Computed values

Formula  Symmetry  Method  Result
BiB$_{2}$O$_{4}$(OH)  P3$_{1}$, #144  r2SCAN  density of states effective mass for electrons 3.0 m0; 300 K effective density of conduction-band states N$_{C}$ 1.3e+20 cm⁻³; energy of the next conduction band above the lowest one 0.19 eV; m$_{h}$* 2.4 m0; m$_{dh}$* 5.9 m0; N$_{v}$ at 300 K 3.6e+20 cm⁻³
Mn$_{2}$TiO$_{6}$  P-31m, #162  r²SCAN+U  density of states effective mass for electrons 4.3 m0; 300 K effective density of conduction-band states N$_{C}$ 2.2e+20 cm⁻³; energy distance to the next-lowest conduction band with the same spin orientation 0.00 eV; m$_{h}$* 2.1 m0; m$_{dh}$* 8.5 m0; N$_{v}$ at 300 K 6.2e+20 cm⁻³
Ce1 Ge1 I2 La1  P3m1, trigonal  r²SCAN+rVV10  density of states effective mass for electrons 1.2 m0; 300 K effective density of conduction-band states N$_{C}$ 3.1e+19 cm⁻³; energy distance to the next-lowest conduction band with the same spin orientation 0.00 eV; m$_{dh}$* 19 m0; N$_{v}$ at 300 K 2e+21 cm⁻³; spacing between the uppermost valence band and the next one of like spin 0.36 eV
Rb$_{2}$K$_{2}$PuO$_{6}$  C2/m, #12  r2SCAN  density of states effective mass for electrons 48 m0; 300 K effective density of conduction-band states N$_{C}$ 8.2e+21 cm⁻³; energy of the next conduction band above the lowest one 1.09 eV; m$_{h}$* 8.3 m0; m$_{dh}$* 13 m0; N$_{v}$ at 300 K 1.2e+21 cm⁻³
Ag$_{3}$VSe$_{2}$S$_{2}$  Cmm2, #35  r²SCAN+rVV10  density of states effective mass for electrons 12 m0; 300 K effective density of conduction-band states N$_{C}$ 1e+21 cm⁻³; energy of the next conduction band above the lowest one 0.00 eV; m$_{h}$* 0.81 m0; m$_{dh}$* 1.0 m0; N$_{v}$ at 300 K 2.7e+19 cm⁻³
Ce$_{4}$ThN$_{5}$H$_{4}$  I-4, #82  r2SCAN  density of states effective mass for electrons 9.3 m0; 300 K effective density of conduction-band states N$_{C}$ 7.1e+20 cm⁻³; energy distance to the next-lowest conduction band with the same spin orientation 0.01 eV; opposite-spin CB edge relative to the overall CB minimum 0.35 eV; m$_{dh}$* 21 m0; N$_{v}$ at 300 K 2.3e+21 cm⁻³
CaOs$_{2}$O$_{6}$  P-31m, #162  r2SCAN  density of states effective mass for electrons 3.3 m0; 300 K effective density of conduction-band states N$_{C}$ 1.5e+20 cm⁻³; energy distance to the next-lowest conduction band with the same spin orientation 0.03 eV; m$_{h}$* 2.7 m0; m$_{dh}$* 6.2 m0; N$_{v}$ at 300 K 3.9e+20 cm⁻³
Cs$_{4}$V$_{2}$Se$_{7}$  C2/m, #12  r²SCAN+rVV10  density of states effective mass for electrons 2.2 m0; 300 K effective density of conduction-band states N$_{C}$ 8.2e+19 cm⁻³; energy of the next conduction band above the lowest one 0.01 eV; m$_{h}$* 0.61 m0; m$_{dh}$* 1.1 m0; N$_{v}$ at 300 K 2.9e+19 cm⁻³
C18H13BrO2S  P21  r²SCAN+rVV10  density of states effective mass for electrons 11 m0; 300 K effective density of conduction-band states N$_{C}$ 9.7e+20 cm⁻³; energy of the next conduction band above the lowest one 0.00 eV; m$_{h}$* 14 m0; m$_{dh}$* 9.1 m0; N$_{v}$ at 300 K 6.9e+20 cm⁻³
Ag8SnSe6  Pmn21  r2SCAN  density of states effective mass for electrons 0.089 m0; 300 K effective density of conduction-band states N$_{C}$ 6.7e+17 cm⁻³; energy of the next conduction band above the lowest one 0.84 eV; m$_{h}$* 2.0 m0; m$_{dh}$* 3.4 m0; N$_{v}$ at 300 K 1.6e+20 cm⁻³
K$_{2}$LiVF$_{6}$  Fm-3m, #225  r²SCAN+U  density of states effective mass for electrons 8.5 m0; 300 K effective density of conduction-band states N$_{C}$ 6.2e+20 cm⁻³; energy distance to the next-lowest conduction band with the same spin orientation 2.21 eV; opposite-spin CB edge relative to the overall CB minimum 1.24 eV; m$_{h}$* 14 m0; m$_{dh}$* 12 m0
In$_{4}$GeSe$_{4}$  Pa-3, #205  r²SCAN+rVV10  density of states effective mass for electrons 0.12 m0; 300 K effective density of conduction-band states N$_{C}$ 1.1e+18 cm⁻³; energy of the next conduction band above the lowest one 0.89 eV; m$_{h}$* 1.2 m0; m$_{dh}$* 2.5 m0; N$_{v}$ at 300 K 1e+20 cm⁻³
BaY2MnS5  I4/mcm  r2SCAN  density of states effective mass for electrons 0.60 m0; 300 K effective density of conduction-band states N$_{C}$ 1.2e+19 cm⁻³; energy distance to the next-lowest conduction band with the same spin orientation 0.37 eV; m$_{h}$* 2.5 m0; m$_{dh}$* 5.5 m0; N$_{v}$ at 300 K 3.2e+20 cm⁻³
CsK$_{2}$AgCl$_{4}$  Cmcm, #63  r²SCAN+rVV10  density of states effective mass for electrons 0.52 m0; 300 K effective density of conduction-band states N$_{C}$ 9.5e+18 cm⁻³; energy of the next conduction band above the lowest one 0.30 eV; m$_{h}$* 4.0 m0; m$_{dh}$* 8.6 m0; N$_{v}$ at 300 K 6.3e+20 cm⁻³
BaGe$_{2}$F$_{6}$  C2/c, #15  r2SCAN  density of states effective mass for electrons 3.6 m0; 300 K effective density of conduction-band states N$_{C}$ 1.7e+20 cm⁻³; energy of the next conduction band above the lowest one 0.30 eV; m$_{h}$* 3.5 m0; m$_{dh}$* 4.1 m0; N$_{v}$ at 300 K 2.1e+20 cm⁻³
C$_{5}$H$_{9}$N$_{9}$O$_{2}$S  P-1, #2  r²SCAN+rVV10  density of states effective mass for electrons 4.9 m0; 300 K effective density of conduction-band states N$_{C}$ 2.8e+20 cm⁻³; energy of the next conduction band above the lowest one 0.04 eV; m$_{h}$* 5.3 m0; m$_{dh}$* 6.0 m0; N$_{v}$ at 300 K 3.7e+20 cm⁻³